DFT results

TaPtGe (Pnma)
functional: LAK
remark: doubtful: it includes the strain energy of another functional's geometry
heat of formation: -0.41 eV/atom

TiTaIn2 (P4/mmm)
functional: r²SCAN
lattice parameter along the a axis: 2.942 angstrom
unit cell dimension c: 8.851 angstrom
density: 9.939 g/cc
mean NN distance: 2.942 angstrom
minimum interatomic distance: 2.942 angstrom

Hf5Ga3 (P6_3/mcm), V_Hf^0 defect (8-fold site), 32-atom cell, Ga-rich
functional: PET-OMat-S (machine-learned potential)
E_form: 1.74 eV

Zr4BN2 (Cmcm), F substituting for N, 1 in 12
functional: r²SCAN
lattice parameter along the a axis: 3.329 angstrom
cell parameter along the b axis: 10.75 angstrom
unit cell dimension c: 11.21 angstrom
mean dopant–neighbour distance over the 6 closest atoms: 2.408 angstrom
lattice volume change on a per-atom basis: 0.449 %

Cd5ZnTe6 (I222)
functional: HSE06
calculated widest band gap in the vicinity of the Fermi level: 1.030 eV
calculated highest occupied to lowest unoccupied eigenvalue gap: 1.030 eV

Tl2SeBr6 (I4/m), neutral Se-on-Br antisite (site 1 of 2), 36-atom cell, from the pure elements
functional: PBEsol
E_form: 1.90 eV

Ruddlesden–Popper Ba3Sn2O7, Ta_Sn defect, 1 in 4
functional: HSE06
calculated widest band gap in the vicinity of the Fermi level: 3.332 eV
calculated highest occupied to lowest unoccupied eigenvalue gap: 0.000 eV

TaAu4 (I4/m)
functional: PBEsol
cell volume per atom: 16.9 A^3/atom

Mn3CoAl4 (P4/mmm)
functional: r2SCAN+rVV10
DOS within ~0.4 eV of EF: 0.462 states/eV per atom
spin polarisation of the electronic states near the Fermi level: -33.04 %
maximum site-projected spin moment: 2.871 μ_B

Au2Zn2Al (P2/c), Ge substituting for Al, 1 in 6
functional: r²SCAN
lattice parameter along the a axis: 4.409 angstrom
cell parameter along the b axis: 9.027 angstrom
unit cell dimension c: 6.330 angstrom
mean dopant–neighbour distance over the 12 closest atoms: 2.950 angstrom
lattice volume change on a per-atom basis: 0.749 %

CaMnFeSi2 (I-4m2), Cr_Fe defect, 1 in 5
functional: PBEsol
ΔE_sub: 0.84 eV

Fe5Pt2PdNi2 (P4/mmm), (110) surface, 3.7 Å film
functional: PBEsol
DOS within ~0.2 eV of EF: 1.017 states/eV per atom
spin polarisation of the electronic states near the Fermi level: -59.77 %
maximum site-projected spin moment: 3.117 μ_B

ZnTiSiO5 (Cc), Bi_Si defect, 1 in 4
functional: PET-OMat-S (machine-learned potential)
ΔE_sub: 6.92 eV

Ni3CuAl2 (Cmmm), neutral Ni vacancy (next to 4 Al, 4 Cu and 4 Ni), 36-atom cell
functional: r2SCAN+rVV10
DOS within ~0.4 eV of EF: 0.454 states/eV per atom

Ti2Ag5 (I4/mmm)
functional: EAM (force field)
remark: without LO-TO splitting
highest optical phonon frequency at Γ: 257 cm^-1

ordered Zr0.2Ti0.8 (I4/m)
functional: PBEsol
remark: without LO-TO splitting
highest optical phonon frequency at Γ: 228 cm^-1

TaMo15Ga8C8 (P3m1)
functional: HSE06
DOS within ~0.4 eV of EF: 0.442 states/eV per atom

B-type scandia, P_O defect (site 3 of 5), 1 in 27
functional: HSE06
lattice parameter along the a axis: 13.46 angstrom
cell parameter along the b axis: 3.199 angstrom
unit cell dimension c: 8.044 angstrom
lattice volume change on a per-atom basis: 2.984 %

Zr2Ni2Au (P4/mbm), (100)-oriented surface, 10.4 Å film
functional: vdW-DF-cx
work function Φ: 3.23 eV

In4N3P (P3m1)
functional: SG4
DOS within ~0.4 eV of EF: 0.085 states/eV per atom

Y5ScP2As3Sb (Cm)
functional: r2SCAN-L
calculated VBM–CBM gap: 0.00 eV

HgGeF6 (R-3), V_F^0 defect, 32-atom cell
functional: LDA
calculated widest band gap in the vicinity of the Fermi level: 1.770 eV
calculated highest occupied to lowest unoccupied eigenvalue gap: 0.000 eV

ordered LaAs0.5Sb0.5 (P4/mmm), (110)-oriented surface, 18.9 Å film
functional: r²SCAN
DOS within ~0.2 eV of EF: 0.053 states/eV per atom

K2MgH4 (I4/mmm), (001)-oriented surface, 13.4 Å film
functional: r²SCAN
electron affinity χ: 0.35 eV